First-principles data

A (11-20) slab of rhombohedral ordered Mg0.25Zn0.75Se0.75Te0.25 (space group R3m) (10.3 Å film) was studied in PBEsol, where its surface energy equals 0.37 J m⁻².
Within HSE12+SOC, a (100) slab of orthorhombic CdPb3S4 (space group Imm2) (8.1 Å film) (remark: doubtful: it includes the strain energy of another functional's geometry) is found to have a surface energy of 0.15 J m⁻².
The (100) surface of Ba6Mg2In (space group Fmmm) (9.1 Å film) was studied in HSE06 (remark: doubtful: it includes the strain energy of another functional's geometry), where its surface energy equals 0.36 J m⁻².
Within r²SCAN, a (001) slab of monoclinic Sn4Ni2Co (space group C2/m) (5.0 Å film) is found to have a surface energy of 0.90 J m⁻².
The (11-20) surface of MgCd3S2Se2 (space group R3m) (10.5 Å film) was studied in HSE03 (remark: doubtful: it includes the strain energy of another functional's geometry), where its surface energy equals 0.37 J m⁻².
The (100) surface of TiTa8 (space group I4/mmm) (4.9 Å film) was studied in HSE06 (remark: doubtful: it includes the strain energy of another functional's geometry), where its surface energy equals 2.63 J m⁻².
Within PBEsol, a (11-20) slab of rhombohedral FeNi3 (space group R-3m) (7.4 Å film) is found to have a surface energy of 2.71 J m⁻².
A (010) slab of monoclinic Ti2FeSi2 (space group C2/m) (3.7 Å film) was studied in PET-OMat-S (machine-learned potential), where its surface energy equals 2.24 J m⁻².
Within r2SCAN+D3(BJ)-ATM, the (001) surface of Ti6C2O (space group P42/mnm) (4.6 Å film) is found to have a surface energy of 3.46 J m⁻².
Within r²SCAN, a (110) slab of tetragonal Al5Ni2PtCo2 (space group P4/mmm) (8.0 Å film) is found to have a surface energy of 1.93 J m⁻².
A (100) slab of tetragonal TlLi2AsS4 (space group I-42m) (9.9 Å film) was studied in rev-vdW-DF2 (remark: doubtful: it includes the strain energy of another functional's geometry), where its surface energy equals 0.40 J m⁻².
The (010) surface of Ca2Mn2P2N (space group C2/m) (9.2 Å film) was studied in MACE-MPA-0 (machine-learned potential), where its surface energy equals 1.30 J m⁻².
Within HSEsol, a (111) slab of cubic Rh6Sc2B (space group Fm-3m) (9.1 Å film) (remark: doubtful: it includes the strain energy of another functional's geometry) is found to have a surface energy of 2.44 J m⁻².
Within LDA, a (010) slab of monoclinic AlGaTe3 (space group Cc) (18.9 Å film) (remark: doubtful: it includes the strain energy of another functional's geometry) is found to have a surface energy of 0.43 J m⁻².
Within HSE06, a (11-20) slab of hexagonal GaHf2C (space group P6_3/mmc) (8.1 Å film) (remark: doubtful: it includes the strain energy of another functional's geometry) is found to have a surface energy of 2.50 J m⁻².
A (101) slab of tetragonal Hf5Te4 (space group I4/m) (10.5 Å film) was studied in HSE06 (remark: doubtful: it includes the strain energy of another functional's geometry), where its surface energy equals 1.18 J m⁻².